DFT results

With GGA-PBE, we obtain for a slab model of the (110) surface of ordered Ta0.25Nb0.75 (roughly 12 angstroms thick) an average DOS within approximately ±0.2 eV of the Fermi level of 1.323 states/eV per atom. With PBE+D3(BJ), we obtain for the marcasite-type CuSe2 (100) surface (12.4 Å thick layer) an average DOS within approximately ±0.2 eV of the Fermi level of 0.482 states/eV per atom. Calculations on the Cu3Co (110) surface in P4/mmm (3.5 Å thick layer) with LDA yield an average DOS within approximately ±0.2 eV of the Fermi level of 0.679 states/eV per atom, a degree of spin polarisation around EF of -43.62 % and a maximum atom-resolved spin moment of 1.863 Bohr magnetons. Calculations on the B35 FeGe (10-10) surface (5.7 Å thick layer) with GGA-PBE yield an average DOS within approximately ±0.2 eV of the Fermi level of 0.638 states/eV per atom, a degree of spin polarisation around EF of -42.27 % and a maximum atom-resolved spin moment of 2.182 Bohr magnetons. With r²SCAN, we obtain for the BaPd2SbBi (010) surface in Pmm2 (17.1 Å thick layer) an average DOS within approximately ±0.2 eV of the Fermi level of 0.526 states/eV per atom. Calculations on HfC in P63/mmc with WC yield an average DOS within approximately ±0.2 eV of the Fermi level of 0.089 states/eV per atom. With GGA-PBEsol, we obtain for ordered Hf0.75Zr0.25N in R-3m an average DOS within approximately ±0.2 eV of the Fermi level of 0.303 states/eV per atom. With GGA-PBEsol, we obtain for the Sn4Pt (001) surface in Ccce (9.8 Å thick layer) an average DOS within approximately ±0.2 eV of the Fermi level of 0.530 states/eV per atom. With LDA (VWN), we obtain for HfSe2 in P63/mmc (remark: doubtful) an average DOS within approximately ±0.2 eV of the Fermi level of 0.187 states/eV per atom. With RPBE, we obtain for the (100) surface of NaAlSi in P4/nmm (12.3 Å film) an average DOS within approximately ±0.2 eV of the Fermi level of 0.079 states/eV per atom. Calculations on Bi2Ni in C2/m with GGA-PBE yield an average DOS within approximately ±0.2 eV of the Fermi level of 0.482 states/eV per atom, a Voigt–Reuss–Hill shear modulus of 19.51 GPa, a modulus of elasticity (Hill average) of 51.36 GPa, a polycrystalline Poisson's ratio ν (Hill average) of 0.316, a polycrystalline longitudinal sound velocity of 2.585 km s⁻¹ and a polycrystalline transverse sound velocity of 1.341 km s⁻¹. Calculations on the PtTe (10-11) surface in R-3m (6.8 Å thick layer) with GGA-PBE (remark: doubtful) yield an average DOS within approximately ±0.2 eV of the Fermi level of 0.463 states/eV per atom. With GGA-PBE, we obtain for a two-dimensional (2D) nanosheet of MoNbS4 in C2/m (1-layer) an average DOS within approximately ±0.2 eV of the Fermi level of 0.525 states/eV per atom. Calculations on WNb in Cmmm with r2SCAN+SOC yield an average DOS within approximately ±0.2 eV of the Fermi level of 0.640 states/eV per atom and a mean Fermi velocity ⟨vF⟩ of 7.150 10⁵ m/s. Calculations on TaCrN2 in Cm with LDA (remark: not the ground state) yield an average DOS within approximately ±0.2 eV of the Fermi level of 0.686 states/eV per atom, a mean Fermi velocity ⟨vF⟩ of 3.105 10⁵ m/s, a degree of spin polarisation around EF of 34.79 % and a maximum atom-resolved spin moment of 1.539 Bohr magnetons. Calculations on a slab model of the (11-20) surface of AlHf (~8 Å thick, outermost Al replaced by Lu) with r²SCAN (remark: doubtful) yield an average DOS within approximately ±0.2 eV of the Fermi level of 0.922 states/eV per atom.